Simulation summary

According to CCSD(T)//ωB97X-D3(BJ), the electron-induced dipolar dissociation of gaseous PtI₄ into I⁻ and rearranged PtI₃⁺ (remark: not checked against measurements; a ground state's spin is unsure) has a 0 K thermochemical threshold energy of 6.75 eV.

According to harmonic transition-state theory on optB88-vdW//rev-vdW-DF2, SiH₂CH₃(a) → SiHCH₃(a) + H(a) on the Si-terminated (111) face of CoSi₂ (remark: the same calculation in rev-vdW-DF2 missed its lab check on barriers) has a log10 of the forward rate coefficient in s⁻¹ at 200 °C of 10.6, a log10 of the forward rate coefficient in s⁻¹ at 300 °C of 10.9, a log10 of the forward rate coefficient in s⁻¹ at 400 °C of 11.1 and a 300 °C reverse rate constant per site at unit coverages, log10(k/s⁻¹) of 8.4.

At the B2GP-PLYP-D3(BJ)//ωB97X-D3(BJ) level, the gas-phase dissociative ionization e⁻ + GeH(NH2)3 → Ge(NH2)3⁺ + H + 2 e⁻ (remark: not checked against measurements) shows a 0 K thermochemical threshold energy of 9.39 eV.

At the RPBE//rev-vdW-DF2 level, CO₂* dissociation to CO* + O* at the (0001) surface of ruthenium (remark: the reactant is unbound in this method, so this means little) shows an ETS − EIS, with the adsorbed reactant as initial state of 0.18 eV.

At the r2SCAN+rVV10 level, HfO₂ (Pca2₁) doped with Ce at 6.25% of the cation sublattice ((001) layer biaxially strained by 0%, one Hf₃₀Ce₂O₆₄ quasirandom cell, no configurational averaging) shows a CN_eff(Ce) of 6.7, a mean bond distance of Ce to its bonded neighbours of 2.261 Å, a CN_eff(Hf) of 6.8, a mean bond distance of Hf to its bonded neighbours of 2.134 Å, a CN_eff(O) of 3.4 and a mean bond distance of O to its bonded neighbours of 2.138 Å.

According to HSE06 ΔSCF on r2SCAN geometries, an O atom (neighbours Ga at 1.81 Å (which has 4 O), In at 2.09 Å (5 O), Zn at 2.18 Å (5 O), In at 2.41 Å (5 O)) in reduced-density amorphous InGaZnO₄ (ρ = 4.75 g cm⁻³) (defect-free, melt-quenched sample 8) (remark: not checked against measurements; a learned potential made the glass) has an O 1s BE shift vs. mean O BE of the defect-free film of -0.07 eV.

According to r2SCAN on r2SCAN+rVV10 geometries, a surface Ga atom (bonded to 3 As, and to O of the adsorbate; 0.5 Å below the adsorbate-free surface's top heavy atom) beside intact adsorbed acetic acid on clean (110) surface of GaAs (θ = 0.74 nm⁻²) has an initial-state Bader charge of Ga (no core hole) of 0.88 e and a net Bader charge of the core-ionized gallium atom, core-hole charge included of 0.85 e.

At the transition-state theory with Eckart tunneling on PW6B95-D3(BJ)//ωB97X-D3(BJ) level, the homogeneous gas reaction in which HfI₄ and SiH₂Cl₂ swap ligands to yield HfClI₃ and SiH₂ClI (remark: not checked against measurements) shows a log₁₀[k∞(100 °C)/(cm³ molec⁻¹ s⁻¹)] of -24.6, a log₁₀[k∞(200 °C)/(cm³ molec⁻¹ s⁻¹)] of -22.5, a log₁₀[k∞(300 °C)/(cm³ molec⁻¹ s⁻¹)] of -21.0 and a log₁₀[k∞(400 °C)/(cm³ molec⁻¹ s⁻¹)] of -20.0.

According to PBEsol + Landauer transport, Ti on the Al site at the Σ3 (112)[11̄0] symmetric tilt grain boundary of CsCl-type NiAl (number of solute atoms per unit GB area = 2.49 nm⁻²) (remark: the same calculation in r2SCAN missed its lab check on pure metals' clean boundaries; may not be converged) has a ΔRA relative to the clean boundary of 0.275 fΩ m², an ASR (area-specific resistance) of 0.556 fΩ m², an average probability of electron reflection of 36.9 % and a conductance per area from the Landauer formula of 0.6632 ×10¹⁵ S/m².

At the r2SCAN+rVV10//rev-vdW-DF2 level, the elementary step CNH* → NH* + C* on the Mo/N termination of β-Mo₂N(001) (remark: the same calculation in rev-vdW-DF2 missed its lab check; the program warned about an electronic state; the saddle has no imaginary mode on a rigid slab) shows an ETS − EIS, with the adsorbed reactant as initial state of 1.49 eV.

At the ωB97M-V/SMD//B3LYP-D4 level, the wet-chemical oxidation of the Si-C bond in a SiOCH low-k dielectric (SiF₃-CH₃ cluster) by aqueous H₂O₂ (3 extra explicit H2O, [etchant] = 1 M, multistep oxidation pathway) (remark: this method missed its lab check) shows a ΔEel(separated reactants → reactant complex) of -18.2 kJ/mol, an electronic energy of the first transition structure (Si–O formation accompanied by H transfer) measured from the reactants at infinite separation of 0.2 kJ/mol, an electronic energy of the adduct intermediate relative to the separated reactants of 1.2 kJ/mol and an electronic energy of the post-reactive complex measured from the reactants at infinite separation of -370.9 kJ/mol.

At the PBEsol level, the band of the Ge-H stretch of GeH bonded to Ge and two Si (2 modes per cell) at the reacting site before the step BH3(g) + H* → BH2* + H2(g) (at a surface Ge atom next to Ge) on Si(001)(2×1)-H (supercell cross-section 2.4 nm²) shows a mean internuclear distance r of the bonds taking part in the stretch of 1.546 Å.